We ran N12 on hexagonal TaIrCo(10-10) surface [P63/mmc] (3.7 Å film) and found that its density of states within about 0.2 eV of the Fermi energy is 0.915 states/eV per atom.

We ran DFT (LDA) on monoclinic SrCu2In5 [C2/m] and found that its density of states within about 0.2 eV of the Fermi energy is 0.317 states/eV per atom.

We ran DFT (PBEsol) on hexagonal Co2Sn3(0001) surface [P63/mmc] (6.3 Å film) (remark: doubtful) and found that its density of states within about 0.2 eV of the Fermi energy is 0.607 states/eV per atom.

When the (101) surface of MgZr5Zn4 [P4/mmm] (6.5 Å film) is calculated with DFT (r2SCAN), the density of states within about 0.2 eV of the Fermi energy is 0.895 states/eV per atom.

When orthorhombic Cr2B(010) surface (5.5 Å film) is calculated with DFT (PBEsol), the density of states within about 0.2 eV of the Fermi energy is 0.984 states/eV per atom.

We ran EV93 on orthorhombic PdCu5(100) surface [Cmmm] (7.3 Å film) (remark: doubtful) and found that its density of states within about 0.2 eV of the Fermi energy is 0.364 states/eV per atom.

When orthorhombic Ta5Pd(100) surface [Cmmm] (4.6 Å film) is calculated with DFT (PBEsol), the density of states within about 0.2 eV of the Fermi energy is 1.253 states/eV per atom.

We ran DFT (PBEsol) on tetragonal VO(100) surface [P4/nmm] (7.0 Å film) and found that its density of states within about 0.2 eV of the Fermi energy is 0.722 states/eV per atom.